Calculated properties

Calculations on a neutral vacancy on the Hf sublattice (site 1 of 5) in ZrHf₅C₃N₃ in No. 156 (36-atom cell, from the pure elements) with GGA-PBEsol yield an energy of formation of 6.19 eV.
Calculations on a Pd₈Ti(001) slab in No. 139 (7.7 Å film) with HSE06 hybrid DFT (remark: doubtful: it includes the strain energy of another functional's geometry) yield a γ_surf of 1.55 J/m².
With PET-MAD-S 1.6 (machine-learned potential), we obtain for a Sc₃GeN(100) slab in No. 127 (6.1 Å film) a γ_surf of 1.44 J/m².
With r2SCAN+rVV10, we obtain for Cd on the Ag site in AgFe₂S₃ in No. 64 (1 in 4) a N(E) within ~0.4 eV of E_F of 0.678 states/eV per atom.
Calculations on F on the O site (site 3 of 7) in ordered Ge₀.₂Si₀.₈O₂ in No. 8 (1 in 20) with SevenNet-0+D3(BJ) (machine-learned potential) yield a substitutional energy of 1.66 eV.
Calculations on ordered Ga₀.₇₅Al₀.₂₅Sb₀.₇₅As₀.₂₅ in No. 38 with GGA-PBEsol yield a formation energy per atom of -0.15 eV/atom.
Calculations on Ca3Zn5Ru2O12 in R32 with HSE06 hybrid DFT yield a magnetic moment of 0.18 μ_B/atom.
With MACE-MPA-0 (machine-learned potential), we obtain for Sb on the Ru site in ordered Ba₀.₅Sr₀.₅RuO₃ in No. 121 (1 in 6) a substitutional energy of -1.41 eV.
Calculations on Co on the Ni site (site 3 of 4) in Ni₄PdFe₄Mn in No. 99 (12.5% Co) with r2SCAN meta-GGA yield a N(E) within ~0.4 eV of E_F of 0.652 states/eV per atom, a spin polarization near E_F of -56.23 %, a total magnetization of the cell of 37.3 μ_B and a maximum site-projected spin moment of 3.713 μ_B.
With HSE06 hybrid DFT, we obtain for Zr₃Mn₂S₈ in No. 12 a lattice parameter a of 12.13 Å, a b of 7.344 Å, a cell length c of 6.453 Å, a crystal density of 3.721 g cm⁻³, a mean nearest-neighbour distance of 2.505 Å and a ∠(a, c) of the conventional cell of 96.50 °.
With GGA-PBEsol, we obtain for InRbP in No. 12 (remark: without LO-TO splitting) a highest optical phonon frequency at Γ of 264 cm-1.
With GGA-PBEsol, we obtain for an ordered Mg₀.₅Cd₀.₂₅Zn₀.₂₅O(100) slab in No. 121 (11.8 Å film) an electron affinity of 5.91 eV.
Calculations on an In₄NiPt₂(101̄1) slab in No. 166 (7.2 Å film) with DFT-LDA (remark: doubtful: it includes the strain energy of another functional's geometry) yield a γ_surf of 1.08 J/m².
Calculations on the (101) surface of Cs2TeCl4I2 in I4/mmm (18.8 Å film) with DFT-LDA yield an electron affinity of 4.03 eV.
With GGA-PBEsol, we obtain for the (311) surface of Pd3In in Pm-3m (7.2 Å film) a N(E) within ~0.2 eV of E_F of 0.836 states/eV per atom.
Calculations on a neutral Na interstitial in RbNaIrF6 in P312 (27-atom cell) with DFT-LDA yield a total magnetization of the cell of 2 μ_B and a maximum site-projected spin moment of 0.463 μ_B.